bare RuAl(110), ordered monolayer of the amine C12H27N (R-NH2 → RNH2*, R = dodecyl), 3.19 molecules per nm², 2 per cell by BEEF-vdW on rev-vdW-DF2 geometries (remark: this kind of calculation missed its lab check; r2SCAN+rVV10's magnetism here may be an artefact; such changes were mostly too negative) → ΔWF upon coating -2.27 eV
rock-salt TiN (Fm-3m, no. 225), titanium vacancy neighboring vanadium on the titanium site, lowest-energy state along the hop path by r2SCAN (remark: a rival form or path lies close; not checked against measurements) → relaxation volume -4.0 Å³
8-formula-unit BaTiO3 perovskite supercell with 1 Si substituted for Ti, σij = 0, space group Cm by r2SCAN+rVV10 (remark: not checked against measurements; functionals give different forms of the perovskite cell) → max. Ti displacement from ideal site 0.32 Å, effective CN of Si atoms 3.9, max. Si displacement from ideal site 0.54 Å
zincblende ZnO with 4.17% La and 2.08% charge-compensating vacancies on the cation sublattice, zero stress, one Zn45La2O48 special quasirandom structure (SQS) by PBEsol (remark: not checked against measurements) → a lattice parameter 4.567 Å
monoclinic ZrO2, O_i-Ge_Zr associate, charge +1, spin 1/2, about C1 symmetry, nucleus: O with 1 O at 1.32 Å, 1 Ge at 1.97 Å and 2 Zr at 2.56 to 2.83 Å, part of the defect, 1.32 Å from the atom with the most spin by HSE06 → isotropic hyperfine interaction with the oxygen-17 nucleus -41.2 MHz, electron–nuclear dipolar coupling constant T for ¹⁷O (A∥ = A_iso + 2T) -81.9 MHz, oxygen-17 quadrupole coupling constant (QCC) -12.3 MHz, EFG asymmetry parameter η 0.76, Voronoi spin population of the atom 0.445 electrons, s-projected spin magnetization within the atom's PAW sphere 0.008 electrons
P21/c ZrO2 with 3.12% of the cations replaced by Zn, charge-balanced by O vacancies at 1.56% site concentration, polar-phase (001) in-plane lattice, ε∥ = +2%, this phase in its lowest-energy epitaxial orientation, single quasirandom Zr31ZnO63 supercell by PBEsol (remark: not checked against measurements) → εr^S (static, mean) 20.3, out-of-plane static dielectric constant at constant strain, long and twofold axes lying in the film plane 22.9, mean high-frequency relative permittivity 5.24, lowest principal static κ at fixed strain 17.3, intermediate principal clamped static permittivity ε^S 20.8, largest principal static dielectric constant at fixed strain 22.9
surface reaction Ir(cyclo[C(CH2)CHCHCHCH])_ads → Ir_ads + cyclo[C(CH2)CHCHCHCH]_ads on Ir(100) by harmonic transition-state theory on RPBE//rev-vdW-DF2 (remark: an adsorbate's ring lies on the surface, and has nearly left its metal) → 200 °C forward rate constant, log10(k/s⁻¹) -3.5, 300 °C forward rate constant, log10(k/s⁻¹) -0.5, 400 °C forward rate constant, log10(k/s⁻¹) 1.5
SiH2I adsorbed on Ni/Si-terminated NiSi(111) precovered with 1.7 CH2CHCH2 per nm², 1.16 nm² cell by rev-vdW-DF2 → shortest silicon-silicon bond from adsorbate to surface 2.35 Å, intra-adsorbate Si–H bond length 1.50 Å, intra-adsorbate Si–I bond length 2.50 Å
a single Ta adatom at an A step (with a square microfacet) of Os(0001) by transition-state theory on RPBE with r2SCAN+rVV10's prefactor (remark: the same calculation in r2SCAN+rVV10 missed its lab check on barriers) → single-path rate of terrace migration by hopping at 25 °C 480 s⁻¹, single-path rate of terrace migration by hopping at 100 °C 42000 s⁻¹, single-path rate of terrace migration by hopping at 250 °C 7e+06 s⁻¹, single-path rate of terrace migration by hopping at 400 °C 1.2e+08 s⁻¹
V (Im-3m, no. 229), [111] tensile deformation with full transverse and shear relaxation by r2SCAN (remark: past the first instability in r2SCAN) → volumetric strain at a tensile strain of 27.5% 8.6 %, volumetric strain at a tensile strain of 30% 9.8 %, volumetric strain at a tensile strain of 32.5% 10.9 %, volumetric strain at a tensile strain of 35% 12.0 %, volumetric strain at a tensile strain of 37.5% 12.9 %, volumetric strain at a tensile strain of 40% 13.8 %
single oxygen vacancy flanked by 2 N that substitute for 2 O, near the interface of amorphous SiO2 on amorphous InGaZnO4, at a depth of 1.3 Å in amorphous InGaZnO4 from interface 1 by HISS (remark: one site in one model; a lower structure may be missing; the defect moves or rebonds away from this site; an unsure charge correction; not checked against measurements) → passivation energy relative to N2 and O2 molecular reservoirs (negative = exothermic), EF at midgap of amorphous InGaZnO4 7.57 eV
beryllium-doped HfO2 in the polar Pca2_1 phase, Be on 3.12% of cation sites with compensating V_O on 1.56% of O sites, (001) layer under equibiaxial strain of +2%, one Hf31BeO63 special quasi-random cell, domain-wall-free switching through Pbcm with oxygen displaced across the cation layers by r2SCAN+rVV10 (remark: this method missed its lab check; real films switch at far lower fields) → intrinsic coercive field for forward switching, from the steepest slope of the energy path 25.4 MV/cm, theoretical intrinsic coercivity from the steepest slope of the polarization-reversal path, backward 15.6 MV/cm